DFT results

Task: estimate the DFT-PBEsol result for tetragonal BZO (BaZrO3) (P4mm) (under 8 GPa) (remark: doubtful).
Answer: lowest zone-center optical phonon frequency (negative if imaginary) 120.7 cm^-1

Q: What does DFT-PBE give for hexagonal VNb2N3 (P-6m2)?
A: The atomic volume is 10 Å3/atom.